DFT results

formula & space group & system & functional & remark & result \\
\hline
gallium nitride (GaN) & P6$_3$mc, No. 186 & wurtzite phase, under pure shear stress on the (0001) plane in the [2$\bar{1}$$\bar{1}$0] direction & RPBE & - & true shear stress at a shear strain of 1.4% 1.21 GPa; true shear stress at a shear strain of 3.5% 3.03 GPa; true shear stress at a shear strain of 7% 5.96 GPa; true shear stress at a shear strain of 10.5% 8.70 GPa; true shear stress at a shear strain of 14% 11.2 GPa; true shear stress at a shear strain of 17.5% 13.3 GPa \\
a-Si$_4$O$_5$N$_2$ & - & one N2 molecule & r²SCAN on r²SCAN+rVV10 geometries & not checked against measurements; a learned potential made the glass & incorporation energy at the lowest-energy site (relative to the isolated gas species, negative if bound, median of 5 supercells) 0.18 eV \\
diamond cubic Si & Fd-3m & B on Si's site next to interstitial C, charge 0, spin 1/2, about C2v symmetry, nucleus: Si with 4 Si at 2.34 to 2.36 Å, 6.57 Å from the atom with the most spin, mean of 4 alike & PBEsol on HSE06 geometries & - & spin density integrated over the atom's Voronoi cell 0.006 electrons \\
bilayer of WSSe (S-W-Se from the bottom) on WSe2 midway between AbA BaB and AbA CbC stacking & - & stacking listed bottom to top, anions in uppercase, layers strained to a common in-plane lattice constant & RPA@PBEsol on r²SCAN+rVV10 geometries & not checked against measurements; sensitive to the layer spacing, which this method didn't relax & E − E(AbA BaB) 22.18 meV per unit cell \\
amorphous In-Zn oxide (In:Zn = 1:2) & - & In atom (bonded to 5 O; 3.61 Å from the defect) at an O vacancy holding two H (charge 0; as two H on metals; the missing O was bonded to 2 In and 2 Zn; nearest metals Zn at 1.9 Å, In at 2.1 Å, In at 2.2 Å, Zn at 3.0 Å and Zn at 3.3 Å) & LAK on r²SCAN geometries & such values missed their lab check, which had only other elements; a learned potential made the glass; the sign means little, as η is near 1 & ¹¹⁵In C_Q -129 MHz \\
wurtzite Zn0.67Mg0.33O with Zr on 2.08% of the cation sites and compensating vacancies on 2.08% of the cation sites & - & stress-free, one quasi-random Zn30Mg16ZrO48 cell, single domain & PBEsol & not checked against measurements & elastic constant C$_{11}$ 187 GPa; elastic constant C$_{12}$ 111 GPa; elastic constant C$_{13}$ 97 GPa; elastic constant C$_{33}$ 141 GPa; elastic constant C$_{44}$ 40 GPa \\
short-circuited HfN(111)/wz-Al$_{0.67}$Sc$_{0.33}$N(0001)/HfN(111) heterostructure with each electrode terminated by its Hf plane & - & 8-cation-layer film, minority cations ordered in zigzag chains, NaCl-type HfN electrodes strained to the film's lattice, monodomain, sharp interfaces & self-consistent HSE06 on r²SCAN+rVV10 geometries & not checked against measurements; a band edge is near the Fermi level in r2SCAN+rVV10, so carriers may spill into the film; a hybrid is unreliable in the metal & out-of-plane electric field E$_z$ inside the film (negative if antiparallel to P) -3.6 MV/cm \\
Ca$_2$MgPd$_2$ & Immm, No. 71 & structure optimized with r2SCAN, axes chosen so that c > b > a & r2SCAN & - & v$_F$ (Fermi-surface average) 7.71 ×10⁵ m/s \\